hexagonal zinc telluride (P6₃mc, #186), (11-20) slab; r2SCAN; ionization potential: 5.44 eV; vs lab value: ZnTe (cubic): ionisation energy = 5.76 eV (298 K, photoelectric threshold)
Bi₂Sn₃Te₆ (R-3m, #166), (0001) slab; r2SCAN; ionization potential: 4.85 eV
K₂TeSe₃ (P2₁/c, #14), (100) slab; r²SCAN+rVV10; ionization potential: 5.36 eV
Ca₂PN₃ (Cmce, #64), (010) slab; r2SCAN; ionization potential: 2.29 eV
rock-salt SrS (Fm-3m), (100) surface; r2SCAN; ionization potential: 4.76 eV
SbAsSe₃ (P2₁/c, #14), (010) slab; r²SCAN+D4; ionization potential: 5.52 eV
SrCaI4 (P2/m), (100) surface; r²SCAN+rVV10; ionization potential: 7.02 eV
K₂Pb₂Te₃ (Pnma, #62), (001) slab; r²SCAN+rVV10; ionization potential: 4.07 eV
Ag₂MgSiS₄ (Pc, #7), (010) slab; r²SCAN+rVV10; ionization potential: 6.05 eV
Ni₂FeO₂(BO₃) ludwigite, (201) slab; r²SCAN+U; ionization potential: 5.49 eV
Dy2O3 (Ia-3), (111) surface; r2SCAN (remark: 4f levels left out); ionization potential: 5.68 eV
P₄O₉ (tetraphosphorus nonaoxide) (R-3c, #167), (01-12) slab; r²SCAN+rVV10; ionization potential: 7.87 eV
Li₃FeN₂ (lithium nitridoferrate(III)) (Ibam, #72), (121) slab; r2SCAN; ionization potential: 2.77 eV
Cs₂Zn₃S₄ (Ibam, #72), (001) slab; r2SCAN; ionization potential: 2.65 eV
Y₃CuO₆ (P-1, #2), (1-10) slab; r²SCAN+U; ionization potential: 6.15 eV
T2-MgAl₂C₂ (P-3m1, #164), (0001) slab; r2SCAN; ionization potential: 4.01 eV
Zn2SnSiN4 (Pc), (010) surface; r²SCAN+rVV10; ionization potential: 5.15 eV
CaAsI (P2₁/m, #11), (001) slab; r2SCAN; ionization potential: 4.62 eV
KCuSe (P6₃/mmc, #194), (11-24) slab; r2SCAN; ionization potential: 3.28 eV
Y₁₆Zn₇SnS₃₂ (P-43m, #215), (100) slab; r2SCAN; ionization potential: 5.60 eV
Ca2V2O7 (P-1), (100) surface; r2SCAN; ionization potential: 7.08 eV
ZnSnN2 (Pmc21), (010) surface; r2SCAN; ionization potential: 5.59 eV
MgCd₂Te₂S (Cmc2₁, #36), (100) slab; r²SCAN+rVV10; ionization potential: 6.14 eV
In₆WO₁₂ (R-3, #148), (0001) slab; PBEsol; ionization potential: 6.94 eV